DFT results

hydroxylated monoclinic HfO2(-111), with 2.3 terminal OH and 2.3 bridging OH per nm², band of the rock of CH3 bonded to Al (mixed with the rock of CH3 bonded to Al and Hf; 2 modes per cell) at the reacting site after the step O-H* + AlMe3 → O-AlMe2* + CH4, 1.3 nm² cell by GGA-PBEsol (remark: not checked against measurements; the product may have lower forms) -> infrared intensity (per cell, field normal to the surface) 34 km/mol